Computed values

ωB97M-V/SMD//B3LYP-D4 with no outer waters gives aqueous [MoO3(O2)]²⁻ (roughly trigonal bipyramidal, singlet, ligand bound by 2 O; ligand, in any protonation state: peroxide) a lowest Wiberg bond order from Mo to the ligand's O of 0.49, a highest Wiberg bond order from Mo to the ligand's O of 0.57, a lowest Wiberg bond order from Mo to oxo of 1.35 and a highest Wiberg bond order from Mo to oxo of 1.42.
PBEsol on rescaled r2SCAN geometries gives a freestanding 0.53-nm-thick (001)-oriented thin film of orthorhombic titanium disilicide (No. 63) (3 atomic layers, 300 K, current along [100]) (remark: not checked against measurements) a ballistic conductance per width (Fermi level shifted by -0.2 eV) of 5.55 G₀/nm, a ballistic conductance per width (Fermi level shifted by -0.1 eV) of 5.81 G₀/nm, a ballistic conductance per width (Fermi level shifted by +0.1 eV) of 5.76 G₀/nm and a ballistic conductance per width (Fermi level shifted by +0.2 eV) of 5.78 G₀/nm.
LAK on r2SCAN geometries predicts that an O atom (neighbours Ga at 1.81 Å (which has 4 O), Ga at 1.90 Å (3 O), Ga at 1.97 Å (5 O); 3.77 Å from the defect) at an O vacancy holding one H (charge 0; as H on metal; the missing O was bonded to 3 Ga; nearest metals Ga at 1.8 Å, Ga at 1.9 Å, Ga at 2.8 Å, Ga at 2.9 Å and Zn at 3.4 Å) in amorphous ternary oxide containing gallium and zinc in a mole ratio of 5 to 1 (remark: not checked against measurements; a learned potential made the glass; the structure isn't a minimum in HSE06; this form is never the stable one in HSE06) has an isotropic ¹⁷O hyperfine coupling of -86.0 MHz, a principal ¹⁷O hyperfine value (smallest in size) of -70.0 MHz, a principal ¹⁷O hyperfine value (middle in size) of -71.0 MHz and a principal ¹⁷O hyperfine value (largest in size) of -116 MHz.
ωB97M-V//ωB97X-D3(BJ) gives the ionizing collision of an electron with a free NClBr₂ molecule producing NBr₂ + Cl⁺ + 2e (remark: not checked against measurements) a thermochemical threshold energy at 0 K of 14.62 eV.
transition-state theory on r2SCAN+rVV10 gives the reaction Ge2H6(g) → Ge2H5* + H* (dissociative adsorption) at neighbouring atoms of two dimers in one row (bare Si and bare Si) on clean silicon (001) surface with a 2×1 reconstruction (2.36 nm² cell) (remark: this method missed its lab check on barriers) a log10 of the rate of crossing the barrier in s⁻¹ (from the gas at 1 Torr, per free site, 600 °C) of 3.8, a log10 of the rate of crossing the barrier in s⁻¹ (from the gas at 1 Torr, per free site, 800 °C) of 3.3, a log10 of the rate of crossing the barrier in s⁻¹ (from the gas at 1 Torr, per free site, 1000 °C) of 3.0, a log10 of the rate constant of crossing the barrier in s⁻¹ (from the adsorbed state, 400 °C) of 10.8, a log10 of the rate constant of crossing the barrier in s⁻¹ (from the adsorbed state, 600 °C) of 11.0 and a log10 of the rate constant of crossing the barrier in s⁻¹ (from the adsorbed state, 800 °C) of 11.1.
PBEsol on HSE06 geometries predicts that a V(Si) center in α-quartz silica (charge -1, spin 1/2, about C1 symmetry, nucleus: Si with 4 O at 1.61 to 1.64 Å, 1.64 Å from the atom with the most spin) (remark: this charge is never the stable one; the isotropic part lacks core polarization) has an isotropic ²⁹Si hyperfine coupling a of 34.7 MHz and an axial ²⁹Si hyperfine coupling b (A∥ = a + 2b) of -1.02 MHz.
r2SCAN-D4/SMD//B3LYP-D4 gives neutral hydrolysis of the Si–C bond of the SiC or SiCO model cluster Si(OH)₃-CH(SiH₃)₂ in water (3 further explicit waters, in pure water, associative path) (remark: this method missed its lab check; the change with temperature is unreliable) a log10 of the Eyring rate per bond in s⁻¹ (80 °C, in pure water) of -9.0 and a log10 of the Eyring rate per bond in s⁻¹ (160 °C, in pure water) of -6.6.
PBE0-D3(BJ)/SMD//B3LYP-D4 predicts that the aqueous cleavage of the Si-N bond of Si(NH2)2F-NHSiH3 (a cluster model of silicon nitride) by HF2⁻ (no further explicit waters, etchant at 1 mol/L, associative path) (remark: this method missed its lab check; the change with temperature is unreliable; probably overstates the barrier, as another protonated group would leave first; with so few waters the separated reactants lie too high, so the etchant seems too reactive; ωB97M-V's Si-N barriers are far below those from measured etch rates) has a log10 of the Eyring rate per bond in s⁻¹ (80 °C, 1 mol/L of etchant) of 4.6.
DFT-HSE06 gives beryllium- and hafnium-codoped wurtzite AlN, with 12.5% and 12.5% of cation sites occupied, respectively (stress-free, one quasi-random Al36Be6Hf6N48 cell) (remark: linear only in small fields) a static permittivity perpendicular to c (at fixed strain) of 9.33 and a static permittivity along c (at fixed strain) of 17.44.
harmonic transition-state theory on RPBE//rev-vdW-DF2 predicts that CH₃N(ads) → CH₃(ads) + N(ads) on Al-terminated γ-TiAl(110) has a log10 of the forward rate constant in s⁻¹ (200 °C) of 2.3, a log10 of the forward rate constant in s⁻¹ (300 °C) of 4.2 and a log10 of the forward rate constant in s⁻¹ (400 °C) of 5.5.
HSE06-D3//r2SCAN+rVV10 gives H₂S on an amorphous InGaZnO₄ film surface with [OH] = 6.9 nm⁻² (coverage 0.86 per nm², reacted: split into SH (on Zn) and H (on O), 1 S-H bond opened) (remark: not checked against measurements; one small patch, and a learned potential made the glass; the surface is metastable, as it has a lower form; other products may be lower) a reactive adsorption energy from the gas (negative if exothermic) of -1.26 eV.
DFT-r2SCAN gives an O atom (bonded to 1 Ga and 2 Zn; 2.93 Å from the defect) at an O vacancy holding one H (charge +1; as H on metal; the missing O was bonded to 1 Ga and 2 Zn; nearest metals Ga at 1.9 Å, Zn at 2.0 Å, Zn at 2.6 Å, Zn at 2.8 Å and Zn at 2.9 Å) in amorphous ternary oxide containing gallium and zinc in a mole ratio of 1 to 5 (remark: not checked against measurements; a learned potential made the glass; includes a lasting rearrangement of the glass; without the cell's charged background, about 0.2 eV higher per unit of positive charge; with the core hole its sign may differ) an initial-state O 1s binding-energy shift (relative to its element's mean in the defect-free film) of -0.42 eV and an initial-state O 1s binding-energy shift (relative to the same atom without the defect) of 0.20 eV.